Simulation summary

monoclinic Hg2Zn2Se3Te in Pm, at 4 GPa by DFT (PBEsol) => volume per atom 25.1 Å³/atom
Ca2AsVO6 in Cmc21 by r2SCAN meta-GGA => magnetic moment per atom 0.00 Bohr magnetons per atom
WNbTe4, nanosheet by DFT (PBE) (remark: doubtful: the average over energy may be far from the value at the Fermi level itself, and can even change the other way) => density of electronic states g(E) within roughly 0.2 eV on either side of the Fermi level 0.668 states/eV per atom
Lu2ZnS4 in Fd-3m by LAK (remark: doubtful: it includes the strain energy of another functional's geometry) => E_form -2.00 eV per atom